First-principles data

With r²SCAN+rVV10, we obtain for Cu₂Cr₅Se₈ (#166) (element: Cu) a mean binding energy of copper in the compound of 0.41 eV atom⁻¹, a ΔV/V0 on Cu insertion (V0 = volume of the Cu-free host) of 9.1 %, an E_hull of the fully Cu-depleted phase (that phase excluded from the hull) of 67 meV/atom, an average Cu binding energy of 0.41 eV and an energy above hull after full Cu removal of 67 meV/atom.